First-principles data

Formula, Space group, Method, V/N [Å3/atom]
AlAuNiZr, "P6̄m2, no. 187", r2SCAN+rVV10, 16
Cd₃SnTe₄, "I4̄2m, no. 121", PET-OMat-S (machine-learned potential), 39